We ran HSE06 hybrid DFT on a substitutional platinum impurity at the vanadium site in B-V2O5 (25% Pt doping) and found that its calculated gap between the highest occupied and lowest unoccupied levels is 1.092 eV, its total magnetization of the cell is 1 μB and its maximum atom-resolved spin moment is 0.556 μB.